First-principles data

According to r2SCAN+D3(BJ), SbSe [No. 164] (cell parameters taken from SbS) has a mean distance to the nearest neighbour of 2.800 Å and a mean distance from the Se site to its first shell of neighbours of 2.851 Å.
At the r2SCAN level, BaSr3Mg2As4 (barium strontium magnesium arsenide) [No. 8] (uniaxially strained by +1.5% along [001], zero transverse strain) shows a mean distance to the nearest neighbour of 2.879 Å, a shortest distance from Ba to its first shell of neighbours of 3.180 Å and a longest distance from Ba to its first shell of neighbours of 3.472 Å.
At the r2SCAN level, Ta4ZnAlN2 (tantalum zinc aluminum nitride) [No. 187] (cell parameters taken from V4ZnAlN2) shows a mean distance to the nearest neighbour of 2.211 Å and a mean distance from the Ta site to its 3 nearest neighbours of 2.091 Å.
At the r2SCAN level, Ba2Mg2SeS3 [No. 25] (uniaxially strained by +2% along [001], zero transverse strain) shows a mean distance to the nearest neighbour of 2.727 Å, a shortest distance from Mg to its first shell of neighbours of 2.512 Å and a longest distance from Mg to its first shell of neighbours of 2.640 Å.
At the PBEsol level, KBrCl2 [No. 166] (cell parameters taken from RbBrCl2) shows a mean distance to the nearest neighbour of 2.645 Å and a mean distance from the K site to its 8 nearest neighbours of 3.452 Å.
According to r2SCAN, Hf3Sn intermetallic [No. 221] (cell parameters taken from Ti3Sn) has a mean distance to the nearest neighbour of 2.938 Å and a mean distance from the Hf site to its 12 nearest neighbours of 2.938 Å.
According to r2SCAN, Cd2Be2S3Se [No. 160] (uniaxially strained by -1.5% along [1-100], zero transverse strain) has a mean distance to the nearest neighbour of 2.276 Å, a shortest distance from Se to its first shell of neighbours of 2.205 Å and a longest distance from Se to its first shell of neighbours of 2.310 Å.
According to PBEsol, TeS [P1] (-3% biaxial strain in the (001) plane, other dimensions held) has a mean distance to the nearest neighbour of 2.397 Å, a shortest distance from Te to its first shell of neighbours of 2.531 Å and a longest distance from Te to its first shell of neighbours of 2.577 Å.
According to HSE06, Fr2CdH4 (francium cadmium hydride) [No. 139] (applied [001]–[110] shear of +5.4%) has a mean distance to the nearest neighbour of 2.350 Å, a shortest distance from H to its first shell of neighbours of 1.926 Å and a longest distance from H to its first shell of neighbours of 2.243 Å.
At the r2SCAN level, Ba3P2O8 [R-3m] (+4.5% shear strain between [1-100] and [11-20]) shows a mean distance to the nearest neighbour of 1.806 Å, a shortest distance from P to its first shell of neighbours of 1.537 Å and a longest distance from P to its first shell of neighbours of 1.554 Å.
According to HSE06, Cd2PtO4 (cadmium platinum oxide) [No. 55] (cell parameters taken from Ca2PtO4) has a mean distance to the nearest neighbour of 2.103 Å and a mean distance from the Cd site to its 7 nearest neighbours of 2.427 Å.
According to r2SCAN, Ga4C2SSe [No. 82] (remark: doubtful: two programs disagree under PBEsol) has a mean distance to the nearest neighbour of 2.106 Å, a lattice constant a of 5.154 Å, a lattice constant c of 9.889 Å and a mean distance from the Ga site to its 2 nearest neighbours of 1.986 Å.
According to r2SCAN, Rb2CdI3Cl [No. 71] (cell parameters taken from Rb2MgI3Cl) has a mean distance to the nearest neighbour of 3.040 Å and a mean distance from the Cd site to its 2 nearest neighbours of 2.497 Å.
According to r2SCAN, MgHg3Se4 [P-43m] (on the lattice of MgHg3S4) has a mean distance to the nearest neighbour of 2.496 Å and a mean distance from the Se site to its 4 nearest neighbours of 2.540 Å.
According to r2SCAN, BaSnAs (barium tin arsenide) [No. 11] (remark: doubtful: the k-mesh, or the interpolation on it, may be too coarse) has a mean distance to the nearest neighbour of 3.003 Å, a lattice constant a of 4.463 Å, a lattice constant b of 4.305 Å and a lattice constant c of 10.49 Å.
At the PBEsol level, CuBS2 [I-42d] (+4.5% uniaxial strain along [001], other dimensions held) shows a mean distance to the nearest neighbour of 2.044 Å, a shortest distance from B to its first shell of neighbours of 1.970 Å and a longest distance from B to its first shell of neighbours of 1.970 Å.
At the r2SCAN level, CoNi2Ga intermetallic [No. 123] (uniaxially strained by -3% along [001], zero transverse strain) shows a mean distance to the nearest neighbour of 2.470 Å, a shortest distance from Ni to its first shell of neighbours of 2.470 Å and a longest distance from Ni to its first shell of neighbours of 2.552 Å.
At the r2SCAN level, Ge6SiC [R3m] (+1% uniaxial strain along [0001], other dimensions held) shows a mean distance to the nearest neighbour of 2.252 Å, a shortest distance from Si to its first shell of neighbours of 1.896 Å and a longest distance from Si to its first shell of neighbours of 1.896 Å.
According to r2SCAN, NbTa2 [Fd-3m] (on the lattice of ZrTa2) has a mean distance to the nearest neighbour of 2.936 Å and a mean distance from the Nb site to its 16 nearest neighbours of 3.291 Å.
According to r2SCAN, gallium(III) antimonide (applied [110]–[001] shear of +2.25%) has a mean distance to the nearest neighbour of 2.644 Å, a shortest distance from Sb to its first shell of neighbours of 2.644 Å and a longest distance from Sb to its first shell of neighbours of 2.669 Å.
At the r2SCAN+rVV10 level, GeIn4STe6 [P-3m1] (on the lattice of GeAs4STe6) shows a mean distance to the nearest neighbour of 2.828 Å and a mean distance from the In site to its 6 nearest neighbours of 2.888 Å.
At the HSE06 level, Fr3CsPt2H4 (francium cesium platinum hydride) [No. 38] (+3% (100) biaxial strain, out-of-plane dimension fixed) shows a mean distance to the nearest neighbour of 2.289 Å, a shortest distance from Fr to its first shell of neighbours of 3.214 Å and a longest distance from Fr to its first shell of neighbours of 3.782 Å.
According to r2SCAN, PtPd2 intermetallic [No. 164] (+3% (0001) biaxial strain, out-of-plane dimension fixed) has a mean distance to the nearest neighbour of 2.797 Å, a shortest distance from Pd to its first shell of neighbours of 2.791 Å and a longest distance from Pd to its first shell of neighbours of 2.844 Å.
At the r2SCAN level, PdNiIn intermetallic [No. 129] (cell parameters taken from PdNiGe) shows a mean distance to the nearest neighbour of 2.517 Å and a mean distance from the In site to its 9 nearest neighbours of 2.535 Å.
According to r2SCAN, sodium lutetium sulfide [No. 166] (+3% (0001) biaxial strain, out-of-plane dimension fixed) has a mean distance to the nearest neighbour of 2.786 Å, a shortest distance from S to its first shell of neighbours of 2.728 Å and a longest distance from S to its first shell of neighbours of 2.962 Å.
At the r2SCAN level, LaAuInGe2 (lanthanum gold indium germanide) [No. 119] (cell parameters taken from LaAuAgGe2) shows a mean distance to the nearest neighbour of 2.683 Å and a mean distance from the In site to its 4 nearest neighbours of 2.666 Å.
At the r2SCAN level, chalcopyrite magnesium silicon arsenide (applied [001]–[100] shear of +1.8%) shows a mean distance to the nearest neighbour of 2.420 Å, a shortest distance from As to its first shell of neighbours of 2.353 Å and a longest distance from As to its first shell of neighbours of 2.623 Å.
According to r2SCAN, Cs2CdS2 (cesium cadmium sulfide) [No. 72] (+1.6% (010) biaxial strain, out-of-plane dimension fixed) has a mean distance to the nearest neighbour of 2.990 Å, a shortest distance from Cs to its first shell of neighbours of 3.579 Å and a longest distance from Cs to its first shell of neighbours of 4.227 Å.
According to HSE06, K2GaCoO4 (potassium gallium cobalt oxide) [No. 6] (cell parameters taken from K2AuCoO4) has a mean distance to the nearest neighbour of 2.062 Å and a mean distance from the Ga site to its 4 nearest neighbours of 1.909 Å.
According to r2SCAN, Y6O (yttrium oxide) [No. 162] (cell parameters taken from Sc6O) has a mean distance to the nearest neighbour of 2.283 Å and a mean distance from the Y site to its first shell of neighbours of 2.283 Å.
At the r2SCAN+rVV10 level, BaSrSn4As4 (barium strontium tin arsenide) [No. 10] (cell parameters taken from BaSrGe4As4) shows a mean distance to the nearest neighbour of 2.752 Å and a mean distance from the Sn site to its 3 nearest neighbours of 2.688 Å.
At the HSE06 level, PbB2GeO6 [No. 148] (cell parameters taken from CaB2GeO6) shows a mean distance to the nearest neighbour of 1.515 Å and a mean distance from the Pb site to its 6 nearest neighbours of 2.462 Å.